DFT results

At the HSE06 hybrid DFT level, trigonal VAl$_2$Se$_2$S$_2$ (space group P-3m1) shows a calculated least direct gap of 1.70 eV and a calculated band gap with spin-orbit coupling of 1.53 eV.
According to HSE06 hybrid DFT, tetragonal Ag$_2$CuGe$_2$Si$_3$P$_6$ (space group I-42m) has a calculated least direct gap of 0.88 eV.